Computed values

At the BEEF-vdW level, D022 Pt₃Ta (space group I4/mmm, no. 139) shows a N(E) within ~0.2 eV of E_F of 0.397 states/eV per atom and a mean Fermi speed of 5.094 10⁵ m/s.
At the WC level, Sc3N2 (space group P-3m1) (+0.5% biaxial strain in the (0001) plane) shows a N(E) within ~0.2 eV of E_F of 0.319 states/eV per atom.
According to HSE, tetragonal Pt₂RuSc₃ (space group P4/mmm, no. 123) has a N(E) within ~0.2 eV of E_F of 0.283 states/eV per atom.
According to HISS, tetragonal Al₂AgSc₃ (space group P4/mmm, no. 123) (remark: doubtful: it relaxed to a cell whose proportions differ from the given one's by over 8%) has a N(E) within ~0.2 eV of E_F of 0.462 states/eV per atom.
According to GGA-PBEsol, tetragonal Ti₃HfC₂N₂ (space group P4/mmm, no. 123) has a N(E) within ~0.2 eV of E_F of 0.313 states/eV per atom, a Hill shear modulus of 202.8 GPa, a Hill-averaged Young's modulus of 487.9 GPa, a C11 of 565.1 GPa, a C12 of 122.3 GPa and a C13 of 119.8 GPa.
According to GGA-PBEsol, cubic NiRhNb₆ (space group Pm3̄, no. 200) has a N(E) within ~0.2 eV of E_F of 0.848 states/eV per atom, a Hill shear modulus of 86.62 GPa, a Hill-averaged Young's modulus of 228.3 GPa, a C11 of 386.5 GPa, a C12 of 119.8 GPa and a C44 of 64.44 GPa.
At the r²SCAN level, monoclinic Pb₄PtPd₃ (space group Pm, no. 6) shows a N(E) within ~0.2 eV of E_F of 0.336 states/eV per atom.
According to DFT-LDA, CaNi3In2 (space group P6/mmm) has a N(E) within ~0.2 eV of E_F of 0.397 states/eV per atom.